crystal	functional	remark	closest Al separation at the energetically most favourable adsorption site [Å]	height above the topmost atom of the clean surface at the most stable adsorption site [Å]	magnitude of the Hirshfeld atomic spin population N↑ − N↓ of the adatom at the minimum-energy site [Bohr magnetons]
single adatom of Co on Al(111) with one quarter of its top-layer sites taken by Pd	r²SCAN+rVV10	the adatom is metastable, as it's lower once it enters or rearranges the surface; functionals disagree on its spin; the added element's arrangement is assumed	2.26	1.56	1.08